Simulation summary

Formula, System, Functional, Remark, O 1s BE shift (initial state only) vs. mean O BE of the defect-free film [eV], "ΔEB(O 1s, initial state) with respect to the same site in the defect-free cell [eV]"
amorphous InGaZnO4 of low density (5.24 g/cm³), "O atom (bonded to 2 Ga and 2 Zn; 2.25 Å from the defect) at interstitial H (charge -1; as a hydroxyl; nearest metals Ga at 2.6 Å, In at 2.7 Å, In at 2.7 Å, In at 2.9 Å and Zn at 3.0 Å)", r2SCAN meta-GGA, "not checked against measurements; a learned potential made the glass; metals trap two of the electrons, and in HSE06 such forms are almost never as stable as charge +1; includes a lasting rearrangement of the glass; without the cell's charged background, about 0.2 eV higher per unit of positive charge; with the core hole its sign may differ", 0.63, 0.00